Relaxed structures from a DFT study of these cases:
- a Si vacancy with added H near the interface of SiO2 on Si(001) (model 3)
- a Si vacancy near the interface of SiO2 on Si(001) (model 3)

They can include metastable forms and reference structures, such as a clean host or a free molecule. Learned potentials proposed many of the starting structures, and made any amorphous part.

A periodic cell (H7O69Si132, net moment 1 μB), relaxed in HSE06:
208
Lattice="10.8886 0 0 0 10.8886 0 0.5359 0.1607 30.0152" pbc="T T T"
O 2.776 8.194 0.189
O 8.273 2.713 0.289
Si 1.628 7.097 0.638
Si 1.251 1.289 0.747
Si 4.368 4.106 0.665
Si 3.896 9.316 0.654
Si 7.208 1.569 0.812
Si 7.419 7.385 0.801
Si 9.114 9.105 0.763
Si 9.393 3.776 0.87
Si 2.783 5.41 1.874
Si 2.781 0.027 2.001
Si 8.274 5.522 2.002
Si 0.049 8.201 1.994
Si 5.537 8.21 1.968
Si 5.625 2.767 2.093
Si 8.26 10.841 2.118
Si 10.887 2.611 2.205
Si 1.439 4.089 3.341
Si 4.171 6.766 3.28
Si 4.17 1.386 3.359
Si 6.917 4.176 3.428
Si 9.662 6.796 3.405
Si 1.401 9.566 3.373
Si 6.793 9.571 3.428
Si 9.577 1.266 3.543
Si 2.796 8.147 4.648
Si 2.793 2.74 4.715
Si 8.219 8.171 4.713
Si 5.478 0.041 4.783
Si 8.225 2.738 4.765
Si 0.106 5.431 4.754
Si 5.482 5.478 4.753
Si 10.973 10.844 4.841
Si 1.434 1.383 6.11
Si 6.853 1.401 6.123
Si 4.125 4.103 6.107
Si 9.603 4.077 6.099
Si 1.46 6.815 6.077
Si 6.852 6.838 6.1
Si 4.112 9.513 6.066
Si 9.562 9.499 6.135
Si 8.209 5.438 7.42
Si 10.954 8.136 7.44
Si 2.773 10.875 7.431
Si 10.929 2.714 7.468
Si 5.495 2.755 7.459
Si 2.762 5.456 7.484
Si 5.486 8.204 7.462
Si 8.216 10.91 7.472
Si 4.133 1.363 8.759
Si 1.351 4.089 8.827
Si 6.872 4.094 8.822
Si 4.146 6.819 8.828
Si 9.573 6.779 8.769
Si 1.402 9.526 8.791
Si 6.834 9.585 8.836
Si 9.576 1.364 8.862
Si 2.748 2.692 10.084
Si 8.234 8.169 10.091
Si 5.482 0.1 10.193
Si 8.198 2.732 10.225
Si 10.818 5.404 10.198
Si 5.524 5.457 10.174
Si 2.754 8.183 10.16
Si 10.949 10.864 10.185
Si 4.09 4.052 11.411
Si 1.32 6.798 11.441
Si 1.444 1.355 11.502
Si 6.919 6.847 11.498
Si 9.539 9.503 11.501
Si 4.109 9.606 11.485
Si 6.787 1.478 11.639
Si 9.452 4.095 11.684
Si 2.722 5.425 12.686
Si 5.534 8.252 12.731
Si 10.983 2.703 12.848
Si 8.144 10.841 12.84
Si 10.867 8.087 12.852
Si 2.799 10.914 12.925
Si 5.372 2.908 13.003
Si 8.033 5.503 13.108
Si 4.301 6.662 13.864
Si 9.676 1.187 14.065
Si 1.493 9.336 14.111
Si 1.565 4.01 14.16
Si 5.921 4.914 14.334
Si 6.857 9.456 14.269
Si 4.211 1.333 14.351
Si 9.64 6.72 14.372
H 7.604 3.409 15.1
Si 3.003 8.018 15.354
Si 10.967 10.646 15.408
Si 0.305 5.34 15.588
Si 8.601 2.461 15.672
Si 3.117 2.93 15.65
Si 8.21 8.074 15.66
Si 5.647 10.889 15.702
O 1.096 0.795 16.164
Si 4.622 4.558 16.403
Si 10.263 3.603 16.829
Si 2.057 6.448 16.777
Si 4.101 9.489 16.789
Si 9.463 9.599 16.888
Si 7.409 1.022 17.043
O 3.473 5.599 17.028
O 2.474 2.6 17.165
Si 0.967 1.981 17.257
Si 7.093 7.168 17.517
H 3.071 10.314 17.481
O 8.434 10.716 17.542
O 5.552 4.084 17.642
O 10.251 8.779 18.064
H 9.852 3.971 18.192
O 1.366 6.989 18.173
O 6.953 1.946 18.32
Si 5.434 8.515 18.411
O 0.503 1.264 18.628
Si 6.508 3.442 18.771
Si 10.903 7.542 18.891
O 7.768 4.439 19.034
O 9.819 6.331 19.032
O 5.944 9.871 19.203
Si 8.226 6.002 19.25
O 4.762 7.558 19.565
O 5.675 3.304 20.133
Si 11.001 1.255 20.189
O 0.412 8.143 20.34
O 9.402 1.147 20.495
O 4.745 0.869 20.679
Si 5.681 10.45 20.69
O 0.641 2.642 20.793
O 7.939 6.335 20.822
O 0.784 10.794 20.798
O 3.227 2.961 20.992
Si 4.729 2.429 21.1
Si 4.626 7.721 21.171
Si 11.027 9.401 21.322
O 7.102 10.871 21.308
O 1.64 4.998 21.483
O 4.948 9.272 21.54
O 9.421 9.618 21.459
Si 8.668 0.162 21.565
Si 1.801 3.374 21.631
O 3.128 7.282 21.578
O 5.654 6.767 21.961
Si 7.127 6.166 22.215
Si 2.412 6.09 22.395
O 5.309 2.598 22.598
O 7.051 4.61 22.663
O 0.766 9.112 22.768
O 8.833 0.759 23.052
O 1.602 2.846 23.137
O 3.56 5.244 23.157
O 7.795 7.009 23.423
Si 6.269 3.49 23.538
O 1.439 6.71 23.516
H 2.041 3.274 23.876
Si 0.719 8.073 23.993
O 7.279 2.492 24.298
O 10.106 7.709 24.388
Si 8.146 1.138 24.456
O 5.377 4.24 24.666
Si 3.996 5.066 24.692
Si 8.64 7.226 24.782
O 7.21 10.786 24.956
O 1.439 8.729 25.258
O 2.783 4.208 25.355
O 4.164 6.51 25.373
O 9.354 1.432 25.486
O 8.712 5.807 25.572
O 8.01 8.38 25.736
O 5.482 8.798 25.763
Si 6.912 9.55 25.967
H 2.92 10.632 26.009
O 0.768 2.693 26.164
Si 4.589 7.629 26.461
Si 2.198 9.448 26.485
Si 10.169 2.214 26.629
Si 2.039 3.564 26.639
O 9.357 3.577 26.992
Si 8.966 5.153 27.029
O 3.269 8.351 27.059
O 3.111 2.607 27.367
O 5.281 4.147 27.455
O 6.916 10.187 27.463
O 1.616 4.76 27.627
O 5.43 6.824 27.598
O 1.116 9.917 27.599
O 10.175 5.996 27.728
O 10.36 1.148 27.841
O 5.358 1.441 27.775
O 7.606 5.31 27.88
Si 4.557 2.813 28.046
Si 6.026 5.422 28.15
Si 6.127 0.224 28.529
Si 0.564 5.503 28.597
Si 11.024 10.747 28.582
O 9.911 9.738 29.204
O 1.357 6.704 29.326
O 5.068 10.187 29.333
H 7.667 7.298 29.386
O 7.173 0.923 29.531
O 4.388 3.111 29.627
O 10.882 4.44 29.662
H 2.336 2.404 29.798
O 5.757 5.332 29.751
O 0.935 0.357 29.888
